DFT results

| Compound | Space group | System | Theory | Remark | Result |
|---|---|---|---|---|---|
| amorphous 1:4:1 indium-gallium-zinc oxide | - | Zn atom (bonded to 5 O; to 4 O without the defect; 3.78 Å from the defect) at interstitial H (charge -1; as a hydroxyl; nearest metals Ga at 2.4 Å, Zn at 2.5 Å, Zn at 2.5 Å, Ga at 2.8 Å and In at 3.0 Å) | HSE06 on r2SCAN geometries | such values missed their lab check; a learned potential made the glass; it may ionize in a larger cell; metals trap two of the electrons, and in HSE06 such forms are almost never as stable as charge +1 | C_Q(⁶⁷Zn) -18.0 MHz |
| amorphous 5:1:3 indium-gallium-zinc oxide | - | In atom (bonded to 5 O; 2.81 Å from the defect) at interstitial H (charge -1; as H on metal; nearest metals In at 1.9 Å, In at 1.9 Å, In at 2.5 Å, In at 2.8 Å and Zn at 3.3 Å) | r2SCAN meta-GGA | such values missed their lab check, which had only other elements; a learned potential made the glass; usually not the lowest form at this charge; the sign means little, as η is near 1 | QCC C_Q for In-115 -143 MHz; quadrupolar asymmetry parameter ηQ 0.94 |
| amorphous 1:1:4 indium-gallium-zinc oxide | - | In atom (bonded to 5 O at 2.12 to 2.37 Å), quenched, defect-free, sample ID 3 | r2SCAN with semicore states | such values missed their lab check, which had only other elements; a learned potential made the glass | QCC C_Q for In-115 -219 MHz |
| otherwise H-covered Si(001)-2×1 | - | reaction SiHCl3(g) → SiHCl2* + Cl* (dissociative adsorption) at the two atoms of one dimer (bare Si and bare Si), 2.36 nm² cell | RPBE//r2SCAN+rVV10 | r2SCAN+rVV10 missed its lab check on barriers | activation barrier from the adsorbed state 0.27 eV; relative energy of the transition state (zero = separated reactants) 0.43 eV; reverse barrier 1.94 eV; overall energy barrier (largest rise from any state to a later one) 0.43 eV |
| O⁻ formation from gaseous TeO(OH) by electron-induced ion-pair dissociation, leaving Te(OH)⁺ | - | - | CCSD(T)//ωB97X-D3(BJ) | not checked against measurements | Eth (thermochemical, 0 K) 11.03 eV |
| the gas-phase reaction WF6(NHMe2) → WF6 + HNMe2 | - | - | a collision-limit estimate on r2SCAN-D4//PBE0-D3(BJ) | not checked against measurements | log10(k∞,max/s⁻¹) at 200 °C 11.7; log10(k∞,max/s⁻¹) at 300 °C 13.0 |
| cubic ScB₁₂ | - | - | RPBE//rev-vdW-DF2 | not checked against measurements | harmonic formation enthalpy at 298 K -0.211 eV/atom |
| Ti5Si3 | P63/mcm | 0.2 at.% excess Ti | r2SCAN + dilute-defect thermodynamics | this method missed its lab check on diffusion in compounds; a lower path may exist | Q_eff for basal-plane diffusion via Si vacancies at 300 °C, E_f + Em 5.33 eV |
| amorphous 3:1:2 indium-gallium-zinc oxide | - | O atom (bonded to 1 In, 1 Ga and 1 Zn; 2.86 Å from the defect) at an O vacancy holding one H (charge +1; as H on metal; the missing O was bonded to 1 In, 1 Ga and 2 Zn; nearest metals Zn at 2.0 Å, Zn at 2.0 Å, In at 2.5 Å, Ga at 2.9 Å and Ga at 3.2 Å) | HSE06 on r2SCAN geometries | such values missed their lab check; a learned potential made the glass | electric quadrupole coupling constant C_Q of the O-17 nucleus 5.41 MHz |
| H2O adsorbed on a free monolayer of WS2 | - | coverage 0.72 per nm², intact | ωB97M-V//r2SCAN+rVV10 | not checked against measurements | Ead (negative values indicate attraction to the surface) -0.14 eV |
| transition state of the gas-phase protolysis Ir(EtCp)(chd) + N2H4 → Ir(NH2NH)(chd) + EtCpH | - | singlet path; EtCpH: 1-ethylcyclopentadiene, chd: 1,3-cyclohexadiene | ωB97X-D3(BJ) | - | bond-breaking Ir···C distance 2.24 angstrom; Mayer bond order of the breaking Ir–C bond 1.11; bond-breaking H···N distance 1.38 angstrom; Mayer bond order of the breaking H–N bond 0.35; length of the forming Ir–N bond 2.06 angstrom; Mayer bond order of the incipient Ir···N bond 0.70 |
| an isolated pair of neutral B and Bi atoms | - | lowest electronic state found, positive if the Bi end is positive | scalar-relativistic r2SCAN | - | net electric dipole at a pair distance of 1.1 Å 1.35 D; net electric dipole at a pair distance of 1.2 Å 1.30 D; net electric dipole at a pair distance of 1.3 Å 1.13 D; net electric dipole at a pair distance of 1.4 Å 0.95 D; net electric dipole at a pair distance of 1.5 Å 0.79 D; net electric dipole at a pair distance of 1.6 Å 0.70 D |
| 3C-SiC | F-43m | iridium dopant on a carbon site, q = +1 | HSE06 hybrid DFT | from a small supercell, whose images affect the defect strongly | onsite force constant Φii of the iridium atom along any direction 29.2 eV/Å² |
| stepped Ru(10-15) with one Ru atom at a depth of 0.8 Å replaced by Cu | - | - | RPBE on rescaled rev-vdW-DF2 geometries | the same calculation in rev-vdW-DF2 missed its lab check on pure metals | substitution energy E_sub (Cu on the Ru site, elemental solid reference states) 0.16 eV; segregation energy ΔE_seg referenced to a like site 3.9 Å beneath the surface (negative values favour this site) -0.62 eV |
| gas-phase reaction Ge(OMe)4 → GeH(OMe)3 + HCHO | - | - | PBE0-D3(BJ) | - | size of the imaginary frequency along the reaction coordinate at the transition state 535 cm-1; d(C-H) of the breaking bond in the transition state 1.429 angstrom; d(Ge-O) of the breaking bond in the transition state 2.234 angstrom; Ge-H distance of the forming bond at the TS 1.671 angstrom |
| gas-phase dissociative ionization e⁻ + ZrCpCl → ZrCp⁺ + Cl + 2 e⁻ | - | - | ωB97M-V//ωB97X-D3(BJ) | not checked against measurements | Eth (thermochemical, 0 K) 10.98 eV |
| dissociation of SiCl₂OCH(CH₂N(CH₃)₂)(CH₃)* into dmap* and SiCl₂* on the Ni-terminated δ-Ni₂Si(100) surface (axes b < a < c) | - | dmap: 1-dimethylamino-2-propoxide | optB88-vdW//rev-vdW-DF2 | the same calculation in rev-vdW-DF2 missed its lab check; the barrier may be too low, as DFT didn't follow the whole path | activation energy from the adsorbed reactant 1.16 eV |
| substitutional As at the Al site 4.9 Å below the Al/Sc-terminated Al₃Sc(111) surface | - | - | r2SCAN+rVV10 on rescaled rev-vdW-DF2 geometries | the same calculation in rev-vdW-DF2 missed its lab check on pure metals | E_form(As_Al) with respect to AsH₃(g) − 3/2 H₂(g) and solid Al -0.66 eV |
| Cu | Fm-3m | Cu-site La at the energy barrier top for 1/6[11-2] shear on (111) | RPBE on r2SCAN geometries | not checked against measurements | ΔE_seg (site adjacent to the fault plane, nearest position, negative = segregation favored) -0.265 eV |
| uncharged aqueous species [TaF₃(OH)₂(H₂O)] | - | six-coordinate octahedral, total spin 0 | B3LYP-D4/C-PCM with no outer waters | - | d(O–H) of the most positively charged hydrogen 0.973 angstrom; vibrational zero-point energy 146.2 kJ mol⁻¹; coordination number of tantalum 6 |
| free pair of neutral hydrogen and iodine atoms | - | different orbitals for different spins, lowest state found | scalar-relativistic r2SCAN | - | total spin squared ⟨S²⟩ at an interatomic distance of 1.2 Å 0.00; total spin squared ⟨S²⟩ at an interatomic distance of 1.3 Å 0.00 |
| 5-layer stack of MoS2 in AbA BcB CbC AcA CbC stacking | - | stacking notation starts at the bottom, capitals mark anions | DFT-LDA | not checked against measurements | a (fixed at the monolayer value) 3.120 angstrom; Δφ (electrostatic potential in vacuum, above minus below) -84.4 mV; OOP 2D polarization (positive when pointing up) -0.747 pC/m |
| PbZrO₃ | Pbam | sodium dopant on a zirconium site, best-case growth conditions for incorporation, μ_Na = -2.26 eV and μ_Zr = -9.04 eV with the elemental standard states as zero | r2SCAN with HSE06 band edges | not checked against measurements | energy of formation for net charge -3 with the electron chemical potential at the VBM 5.47 eV; formation energy with the Fermi level at midgap -0.31 eV |
| Rh(CO)₄ adsorbed on Rh(111) with an O precoverage of 4.0 nm⁻² | - | surface cell area 1.01 nm² | rev-vdW-DF2 | this method missed its lab check on clean surfaces; a ligand is bound by another atom than usual; the layer rearranges into a higher form than its reference, and a lower one may exist; the search may have missed a lower arrangement of the layer | formation energy referenced to solid Rh and gas-phase CH₄, H₂O and H₂ 5.19 eV; adsorption energy penalty vs. the clean surface (positive = weaker binding) 0.56 eV |